Simulation summary

Calculations on TaSi2 on ZnSe(001) with r2SCAN with HSE06 band edges (remark: this method failed a lab check: a barrier's change between two contacts on one III–V crystal; this method failed a lab check: a barrier's change between two nitrides or other such compounds on Si or Ge) yield a barrier height Φ$_{Bn}$ of 1.11 eV and a barrier height Φ$_{Bp}$ of 1.18 eV.
With r2SCAN+rVV10 with HSE06 band edges, we obtain for tetragonal SnO$_2$ (101) covered by trigonal Ti$_2$O (10$\bar{1}$0) (remark: this method failed a lab check: a barrier's change between two metals on one substrate) a barrier height Φ$_{Bn}$ of -0.550 eV and a barrier height Φ$_{Bp}$ of 3.40 eV.
With r2SCAN with HSE06 band edges, we obtain for an Er contact on GaSb (110) (remark: this method failed a lab check: a barrier's change between two contacts on one III–V crystal; this method failed a lab check: a barrier's change between two nitrides or other such compounds on Si or Ge; 4f levels left out) a barrier height Φ$_{Bn}$ of 0.309 eV and a barrier height Φ$_{Bp}$ of 0.228 eV.
Calculations on a NbC contact on Cd$_2$SeTe (110) with r2SCAN with HSE06 band edges (remark: this method failed a lab check: a barrier's change between two contacts on one III–V crystal; this method failed a lab check: a barrier's change between two nitrides or other such compounds on Si or Ge) yield a barrier height Φ$_{Bn}$ of 0.0915 eV and a barrier height Φ$_{Bp}$ of 1.00 eV.
With r2SCAN+rVV10 with HSE06 band edges, we obtain for monolayer HfSe2 on RuO2(110) (remark: this method failed a lab check: a barrier's change between two contacts, against spectra) a barrier height Φ$_{Bn}$ of 0.743 eV and a barrier height Φ$_{Bp}$ of 0.393 eV.
With r2SCAN+rVV10 with HSE06 band edges, we obtain for cubic CaF$_2$ (110) covered by L21 Co$_2$FeAl (110), fit 2 (remark: this method failed a lab check: a barrier's change between two metals on one substrate) a barrier height Φ$_{Bn}$ of 3.33 eV and a barrier height Φ$_{Bp}$ of 6.16 eV.
Calculations on cubic CaS (100) covered by cubic Ir (100) with r2SCAN+rVV10 with HSE06 band edges (remark: this method failed a lab check: a barrier's change between two metals on one substrate) yield a barrier height Φ$_{Bn}$ of 0.933 eV and a barrier height Φ$_{Bp}$ of 2.46 eV.
With r2SCAN+rVV10 with HSE06 band edges, we obtain for cubic BaF$_2$ (111) covered by cubic TiN (100), fit 3 (remark: this method failed a lab check: a barrier's change between two metals on one substrate) a barrier height Φ$_{Bn}$ of 1.47 eV and a barrier height Φ$_{Bp}$ of 7.37 eV.
With r2SCAN+rVV10 with HSE06 band edges, we obtain for hexagonal InGaO$_3$ (11$\bar{2}$0) covered by cubic NiAl (110) (remark: this method failed a lab check: a barrier's change between two metals on one substrate) a barrier height Φ$_{Bn}$ of -0.0914 eV and a barrier height Φ$_{Bp}$ of 3.39 eV.
Calculations on P4/mmm FePt(001) on Fm-3m MgO(100) with r2SCAN+rVV10 with HSE06 band edges (remark: this method failed a lab check: a barrier's change between two metals on one substrate) yield a barrier height Φ$_{Bn}$ of 4.20 eV and a barrier height Φ$_{Bp}$ of 2.49 eV.
With r2SCAN with hybrid band edges, we obtain for a-Al$_{0.7}$Si$_{0.3}$N$_{1.1}$ on 4H-SiC (remark: a learned potential made the glass; this method failed a lab check: barrier for electrons) a CBO (Al$_{0.7}$Si$_{0.3}$N$_{1.1}$ relative to 4H-SiC) of 0.892 eV.
Calculations on P6/mmm HfB2(10-11) on F-43m GaP(110) with r2SCAN+rVV10 with HSE06 band edges (remark: this method failed a lab check: a barrier's change between two metals on one substrate) yield a barrier height Φ$_{Bn}$ of 1.05 eV and a barrier height Φ$_{Bp}$ of 1.16 eV.
With r2SCAN+rVV10 with HSE06 band edges, we obtain for Fm-3m Co(100) on F-43m ZnS(100) (remark: this method failed a lab check: a barrier's change between two metals on one substrate) a barrier height Φ$_{Bn}$ of 2.01 eV and a barrier height Φ$_{Bp}$ of 1.40 eV.
With r2SCAN+rVV10 with HSE06 band edges, we obtain for Cmmm BiTi8O7(010) on Pnma BaCl2(001) (remark: this method failed a lab check: a barrier's change between two metals on one substrate) a barrier height Φ$_{Bn}$ of 2.74 eV and a barrier height Φ$_{Bp}$ of 3.51 eV.
With r2SCAN+rVV10 with HSE06 band edges, we obtain for cubic SrTiO$_3$ (100) covered by hexagonal La (0001) (remark: this method failed a lab check: a barrier's change between two metals on one substrate) a barrier height Φ$_{Bn}$ of 0.163 eV and a barrier height Φ$_{Bp}$ of 3.17 eV.
Calculations on cubic ZnSe (111)B covered by hexagonal Ti (0001), fit 4 with r2SCAN+rVV10 with HSE06 band edges (remark: this method failed a lab check: a barrier's change between two metals on one substrate) yield a barrier height Φ$_{Bn}$ of 0.873 eV and a barrier height Φ$_{Bp}$ of 1.47 eV.
With r2SCAN with HSE06 band edges, we obtain for a Mo contact on CdSe (0001) (remark: this method failed a lab check: a barrier's change between two contacts on one III–V crystal; this method failed a lab check: a barrier's change between two nitrides or other such compounds on Si or Ge) a barrier height Φ$_{Bn}$ of -0.404 eV and a barrier height Φ$_{Bp}$ of 1.82 eV.
Calculations on I4/mcm CoSn2(100) on R-3 Ba2BiSbO6(0001), fit 3 with r2SCAN+rVV10 with HSE06 band edges (remark: this method failed a lab check: a barrier's change between two metals on one substrate) yield a barrier height Φ$_{Bn}$ of 0.882 eV and a barrier height Φ$_{Bp}$ of 1.82 eV.
With r2SCAN with HSE06 band edges, we obtain for a Ru contact on InP (001) (remark: this method failed a lab check: a barrier's change between two contacts on one III–V crystal; this method failed a lab check: a barrier's change between two nitrides or other such compounds on Si or Ge) a barrier height Φ$_{Bn}$ of 0.310 eV and a barrier height Φ$_{Bp}$ of 1.03 eV. In experiments on Ru on InP, the Schottky barrier for holes is 0.85 eV (p-type, in hydrogen atmosphere).
With r2SCAN+rVV10 with HSE06 band edges, we obtain for 4H SiC (11$\bar{2}$0) covered by fcc Pt (111) (remark: this method failed a lab check: a barrier's change between two metals on one substrate) a barrier height Φ$_{Bn}$ of 2.07 eV and a barrier height Φ$_{Bp}$ of 1.07 eV.
Calculations on P-3m1 ZrTe2(0001) on P63mc AlN(10-10) with r2SCAN+rVV10 with HSE06 band edges (remark: this method failed a lab check: a barrier's change between two metals on one substrate) yield a barrier height Φ$_{Bn}$ of 3.90 eV and a barrier height Φ$_{Bp}$ of 1.75 eV.
Calculations on a Ta contact on Ge (001) with r2SCAN with HSE06 band edges yield a barrier height Φ$_{Bn}$ of 0.537 eV and a barrier height Φ$_{Bp}$ of 0.116 eV. Experimentally, Ta on Ge has a Schottky barrier for electrons of 0.552 eV (n-type, sputtered, no nitrogen).
Calculations on cubic CaS (100) covered by bcc Cs (100) with r2SCAN+rVV10 with HSE06 band edges (remark: this method failed a lab check: a barrier's change between two metals on one substrate) yield a barrier height Φ$_{Bn}$ of 0.112 eV and a barrier height Φ$_{Bp}$ of 3.28 eV.
With r2SCAN+rVV10 with HSE06 band edges, we obtain for rhombohedral LaAlO$_3$ (0001) covered by cubic NiAl (111) (remark: this method failed a lab check: a barrier's change between two metals on one substrate) a barrier height Φ$_{Bn}$ of 0.966 eV and a barrier height Φ$_{Bp}$ of 4.28 eV.
Calculations on rhombohedral Ga$_2$O$_3$ (0001) covered by cubic LiZn (111) with r2SCAN+rVV10 with HSE06 band edges (remark: this method failed a lab check: a barrier's change between two metals on one substrate) yield a barrier height Φ$_{Bn}$ of 1.22 eV and a barrier height Φ$_{Bp}$ of 3.41 eV.
Calculations on rock-salt MgO (100) covered by hexagonal Ta$_2$GaC (0001) with r2SCAN+rVV10 with HSE06 band edges (remark: this method failed a lab check: a barrier's change between two metals on one substrate) yield a barrier height Φ$_{Bn}$ of 3.04 eV and a barrier height Φ$_{Bp}$ of 3.66 eV.
With r2SCAN with HSE06 band edges, we obtain for a Sc contact on Si (111) a barrier height Φ$_{Bn}$ of 0.184 eV and a barrier height Φ$_{Bp}$ of 0.935 eV. Measurements on Sc on Si find a Schottky barrier for electrons of 0.3 eV (lightly doped n-type, diode saturation current). Measurements on Sc on Si (amorphous, a-Si:H) find a Schottky barrier for holes of 0.97 eV (film, hydrogenated amorphous Si, p-type, no intentional insulating layer, dark I-V).
With r2SCAN+rVV10 with HSE06 band edges, we obtain for tetragonal CdZnTe$_2$ (100) [zincblende (110)] covered by cubic MgAu (110) (remark: this method failed a lab check: a barrier's change between two metals on one substrate) a barrier height Φ$_{Bn}$ of 0.804 eV and a barrier height Φ$_{Bp}$ of 0.725 eV.
Calculations on cubic ZnS (100) covered by hexagonal MnAs (10$\bar{1}$0) with r2SCAN+rVV10 with HSE06 band edges (remark: this method failed a lab check: a barrier's change between two metals on one substrate) yield a barrier height Φ$_{Bn}$ of 1.70 eV and a barrier height Φ$_{Bp}$ of 1.71 eV.
With r2SCAN+rVV10 with HSE06 band edges, we obtain for the VTe$_2$–single-layer Sb$_2$Te$_3$ interface (remark: this method failed a lab check: a barrier's change between two contacts, against spectra) a barrier height Φ$_{Bn}$ of 0.308 eV and a barrier height Φ$_{Bp}$ of 0.426 eV.
With r2SCAN+rVV10 with HSE06 band edges, we obtain for Cmce Ga(111) on Fm-3m CaS(100) (remark: this method failed a lab check: a barrier's change between two metals on one substrate) a barrier height Φ$_{Bn}$ of 0.768 eV and a barrier height Φ$_{Bp}$ of 2.63 eV.
Calculations on Fd-3m NdPt2(110) on P42/mnm ZnF2(100) with r2SCAN+rVV10 with HSE06 band edges (remark: this method failed a lab check: a barrier's change between two metals on one substrate; 4f levels left out) yield a barrier height Φ$_{Bn}$ of 0.888 eV and a barrier height Φ$_{Bp}$ of 5.27 eV.